First-principles data

HSE06 on r2SCAN+rVV10 geometries predicts that Nb-substituted 2H-WSe2 (P63/mmc, 4.17% of W replaced, N_Nb = 6.7×10²⁰ cm⁻³) (bulk layered material, ordered neutral dopants, lattice constants fixed at pristine r2SCAN+rVV10 values, SOC neglected) (remark: not checked against measurements) has a Fermi level below the valence band edge (undoped host with as many holes in rigid bands) of 0.295 eV and a density of states at the Fermi level (undoped host with as many holes in rigid bands) of 5.2e+21 per eV per cm³.